When Ga replacing As near the interface between an Al2O3 overlayer and In0.5Ga0.5As(110) (site 5.1 Å inside In0.5Ga0.5As from interface 1, where the upper (110) face of In0.5Ga0.5As meets Al2O3, with 2 Ga and 2 In nearest neighbours) is calculated with TASK (remark: one site in one model; one charge is only metastable; the same calculation in HSE06 missed its lab check), the energy of the +2/+1 transition level relative to the valence-band edge of In0.5Ga0.5As is -0.51 eV and the energy of the +1/0 transition level relative to the valence-band edge of In0.5Ga0.5As is -0.24 eV.